Calculated properties

| formula | symmetry | method | formation energy [eV/atom] |
|---|---|---|---|
| InBa2SbSe5 | Cmc21 | DFT-LDA | -1.2 |
| In2Li2GeSe6 | Cc | DFT (PBE) | -0.7 |